Computed values

SrAg2Al2 (space group P4/nmm), (110) surface, 4.4 Å film | HSE06 | calculated energy band gap 0.00 eV
Co3Cu3Ni2 (space group P2/m) | r²SCAN | calculated energy band gap 0.00 eV